Compound & Case & Method & Remark & Result \\
\hline
3C-silicon carbide & Mn substitutional on Si & r2SCAN with HSE06 band edges & - & number of unpaired electrons per defect of charge +1 2; number of unpaired electrons per defect of charge 0 3; number of unpaired electrons per defect of charge -1 4 \\
β-tin tetraborate & Cl substitutional on O, position 2a, x/a = 0, y/b = 0.77, z/c = 0.34 & r2SCAN with HSE06 band edges & further charges may be stable & number of unpaired electrons per defect of charge +1 0.00; number of unpaired electrons per defect of charge 0 1 \\